DFT results

formula & symmetry & case & method & result \\
\hline
TiMgTeO$_{6}$ & P312, trigonal & - & PBEsol+DMFT & largest persistent d-electron local moment in the paramagnet 0.014 Bohr magnetons; instantaneous d-shell moment (maximum over sites) 1.142 Bohr magnetons \\
MnMgP & P4/nmm, tetragonal & - & PBEsol+DMFT & largest persistent d-electron local moment in the paramagnet 2.393 Bohr magnetons; instantaneous d-shell moment (maximum over sites) 2.854 Bohr magnetons \\
AlRh$_{2}$Mg & P4/mmm, tetragonal & - & PBEsol+DMFT & largest persistent d-electron local moment in the paramagnet 0.033 Bohr magnetons; instantaneous d-shell moment (maximum over sites) 1.064 Bohr magnetons; effective mass enhancement 1.092 \\
2H-MoTe$_{2}$ & - & -1% axial strain in the [11$\bar{2}$0] direction & PBEsol+DMFT & largest persistent d-electron local moment in the paramagnet 0.062 Bohr magnetons; instantaneous d-shell moment (maximum over sites) 1.784 Bohr magnetons \\